Calculated properties

compound, system, method, remark, result
tetragonal InGaP2 (112) [zincblende (110)] on tetragonal Si3Ge (112) [diamond structure (110)], -, r2SCAN+rVV10, -, work of separation 2.56 J/m²; shortest distance across 2.26 Å; interface dipole -0.22 eV
S substituting for Si at the CoSi2(110)/Si(110) interface, 1.59×10¹⁴ cm⁻², HSE06, an idealized interface; the same calculation in r2SCAN failed its lab check, electron barrier 0.36 eV; hole barrier 0.79 eV
Fm-3m La(111) on Pm-3m ScPt(110), -, r2SCAN+rVV10, -, work of separation 2.13 J/m²; shortest distance across 2.88 Å; contact potential -0.31 eV
α-Co2Si (100) on γ-Ca2GeO4 (100), -, r2SCAN+rVV10, this method failed a lab check: work of separation, work of separation 1.55 J/m²